DFT results

Within LDA, Sn4Si3C (P3m1) (+2.25% (0001) biaxial strain) is found to have a mean atomic volume of 24.0 Å³ per atom. Within r2SCAN, TaNbFe (Imma) (remark: without LO-TO splitting) is found to have a highest phonon wavenumber at q = 0 (without LO–TO splitting) of 345 cm^-1. Within r2SCAN, K2NaInI4 (P2/m) is found to have a ΔE_f of -1.45 eV atom⁻¹. Within PET-MAD-S 1.6 (machine-learned potential), BaSrAuAs (F-43m) is found to have a v_L (polycrystal) of 3.229 km/s, a polycrystalline shear wave velocity of 1.822 km/s and an elastic Debye temperature θ_D of 194.8 K. Within LDA+SOC, Fe3Si (Fm-3m) (-0.8% uniaxial strain along [001]) is found to have a theoretical bandgap of 0.00 eV. When unstrained Fe3Si (Fm-3m) is measured, the band gap is 0 eV (metallic, no gap). Within PBEsol, SnSiS2Se2 (C2) (remark: without LO-TO splitting) is found to have a highest phonon wavenumber at q = 0 (without LO–TO splitting) of 520 cm^-1. Within r2SCAN, BeCd3Te4 (R3m) (remark: without LO-TO splitting) is found to have a highest phonon wavenumber at q = 0 (without LO–TO splitting) of 460 cm^-1. CsZn4BiAs2 (P4/mmm) (at 1.5 GPa) was studied in r2SCAN, where its mean atomic volume equals 24.4 Å³ per atom. Within HSE06, CuNiGaAl (P4mm) is found to have a theoretical bandgap of 0.00 eV. FePdCu2 (P4mm) (+2% strain applied along the [100] axis) was studied in HSE06 (remark: doubtful: the run may have ended in a false, metastable or unconverged electronic or spin state; without LO-TO splitting), where its highest phonon wavenumber at q = 0 (without LO–TO splitting) equals 235 cm^-1. Within r2SCAN, K2RuZnC6N6 (Fm-3m) is found to have a hole conductivity effective mass (directional harmonic mean) of 1.830 m_0. Zr2Nb (I4/mmm) (in the Ta2Nb lattice) was studied in vdW-DF-cx, where its N(E) within ~0.2 eV of E_F equals 1.474 states/eV per atom and its Fermi-surface average of v_F equals 4.126 10⁵ m/s.